DFT results

With PBE, we obtain for Ba3O9SnTi2 [P4/mmm] (+2.4% biaxial strain parallel to (100)) a volume of 14 Å³/atom. With r²SCAN, we obtain for cubic CsMnF3 [Pm-3m] (on the lattice of CsCdF3) a K0 of 40 GPa.